Q: What does PET-MAD-S 1.6 (machine-learned potential) give for C5HfSi4 (I-4, tetragonal)?
A: The lowest optical phonon at the zone centre (negative if imaginary) is 207.2 cm⁻¹.

Task: estimate the bond-order (force field) result for zinc-blende CdSe (F-43m) (+2% biaxial strain in the (001) plane).
Answer: lowest optical phonon at the zone centre (negative if imaginary) 219.9 cm⁻¹